Crystal, Case, Theory, Remark, Gain of s electrons in the atom's sphere (relative to the same atom without the defect)
reduced-density amorphous InGaZnO4 (ρ = 4.75 g cm⁻³), "Ga atom (with a share of the trapped electrons; neighbours O at 1.83, 1.88 and 1.88 Å; nearest metal In at 2.74 Å; 6.31 Å from the defect) at interstitial H (charge -1; as a hydroxyl; nearest metals In at 2.7 Å, In at 2.8 Å, In at 2.8 Å, Ga at 2.8 Å and Ga at 2.9 Å)", DFT (r2SCAN), "a learned potential made the glass; it may ionize in a larger cell; metals trap two of the electrons, and in HSE06 such forms are almost never as stable as charge +1; includes a lasting rearrangement of the glass", 0.07